At the DFT (r2SCAN) level, Sc$_{4}$Co$_{3}$ (R$\bar{3}$m, #166) shows a mean Bader charge (Sc) of 1.34 e and a mean Bader charge (Co) of -1.78 e.
At the DFT (r2SCAN) level, AlMo4S8 (R3m) shows a mean Bader charge (Al) of 2.33 e, a mean Bader charge (Mo) of 1.28 e and a mean Bader charge (S) of -0.93 e.
At the r2SCAN+rVV10 level, KAuPuS3 (Cmcm) shows a mean Bader charge (K) of 0.83 e, a mean Bader charge (Au) of 0.00 e, a mean Bader charge (Pu) of 1.92 e and a mean Bader charge (S) of -0.92 e.
According to DFT (r2SCAN), ordered In$_{0.8}$Ga$_{0.2}$ (P4/nbm, #125) has a mean Bader charge (In) of 0.10 e and a mean Bader charge (Ga) of -0.39 e.
According to DFT (r2SCAN), La5ZnSi3 (P-62m) has a mean Bader charge (La) of 1.20 e, a mean Bader charge (Zn) of -0.60 e and a mean Bader charge (Si) of -1.80 e.
At the r2SCAN+rVV10 level, C$_{8}$H$_{16}$N$_{2}$O$_{4}$ (P2$_{1}$, #4) shows a mean Bader charge (C) of 0.57 e, a mean Bader charge (H) of 0.19 e, a mean Bader charge (O) of -1.26 e and a mean Bader charge (N) of -1.25 e.
At the DFT (r2SCAN) level, Pd$_{2}$Pt$_{2}$Cu$_{5}$ (P$\bar{1}$, #2) shows a mean Bader charge (Pd) of -0.17 e, a mean Bader charge (Pt) of -0.53 e and a mean Bader charge (Cu) of 0.28 e.
According to DFT (r2SCAN), TaPt$_{3}$Al$_{2}$ (P4/mmm, #123) has a mean Bader charge (Ta) of 1.15 e, a mean Bader charge (Pt) of -1.81 e and a mean Bader charge (Al) of 2.13 e.
According to DFT (r2SCAN), BaZn$_{11}$Al (C2/m, #12) has a mean Bader charge (Ba) of 1.08 e, a mean Bader charge (Zn) of -0.17 e and a mean Bader charge (Al) of 0.76 e.
At the DFT (r2SCAN) level, La$_{9}$In$_{2}$Al (P4/mmm, #123) shows a mean Bader charge (La) of 0.56 e, a mean Bader charge (In) of -1.71 e and a mean Bader charge (Al) of -1.63 e.
According to DFT (r2SCAN), Ag9Si2O8(NO3) (P1) has a mean Bader charge (Ag) of 0.62 e, a mean Bader charge (Si) of 3.29 e, a mean Bader charge (N) of 0.88 e and a mean Bader charge (O) of -1.19 e.
At the DFT (r2SCAN) level, AuGeP (R3m) shows a mean Bader charge (Au) of -0.18 e, a mean Bader charge (Ge) of 0.68 e and a mean Bader charge (P) of -0.50 e.
At the DFT (r2SCAN) level, Ba$_{2}$Cu$_{2}$Al$_{3}$ (C2/m, #12) shows a mean Bader charge (Ba) of 1.01 e, a mean Bader charge (Cu) of -1.57 e and a mean Bader charge (Al) of 0.37 e.
According to DFT (r2SCAN), Ni$_{2}$PtAu (P4/mmm, #123) has a mean Bader charge (Ni) of 0.39 e, a mean Bader charge (Pt) of -0.43 e and a mean Bader charge (Au) of -0.34 e.
According to DFT (r2SCAN), PuPt (Cmcm, #63) has a mean Bader charge (Pu) of 1.39 e and a mean Bader charge (Pt) of -1.39 e.
According to r2SCAN+rVV10, CaLa$_{2}$SnO (P4/mmm, #123) has a mean Bader charge (Ca) of 1.27 e, a mean Bader charge (La) of 1.19 e, a mean Bader charge (Sn) of -2.14 e and a mean Bader charge (O) of -1.50 e.